Computed values

compound & symmetry & system & method & computed smallest direct gap [eV] \\
\hline
RaAs$_2$O$_6$ & P$\bar{3}$1m & - & HSE06 & 5.577 \\
GaAl2As3 & Pmn21 & (100) surface, 8.0 Å film & HISS & 2.336 \\
Ga$_2$SiSe & I$\bar{4}$2d & (110)-oriented surface, 8.0 Å thick film & GGA-PBEsol & 1.101 \\
CaBiBS$_4$ & C2/m & free-standing 2D crystal, 2 monolayers & HISS+SOC & 3.254 \\
tetragonal sodium actinium lead sulfide NaAcPb2S4 & I4/mmm & (1 0 0) surface, 8.9 Å slab & r²SCAN & 1.463 \\
RbSr2BiO5 & Immm & - & HSE06 & 3.026 \\
ScSb$_5$Se$_6$Te$_3$ & Cm & free-standing 2D crystal, 1 layer thick & HISS & 1.553 \\
ordered Hf$_{0.5}$Zr$_{0.5}$SSe & C2/m & free-standing 2D crystal, 2 monolayers & r2SCAN+D3(BJ) & 1.089 \\